Computed values

1. InGaAlSb$_{3}$ (indium gallium aluminum antimonide) (Cm, #8), 57% unlike-species pairs, Cm ordering: PBE+D3(BJ) (remark: doubtful: it includes the strain energy of another functional's geometry) energy difference ΔE with respect to the Cm arrangement having 71% dissimilar-atom pairs 5.855 meV atom⁻¹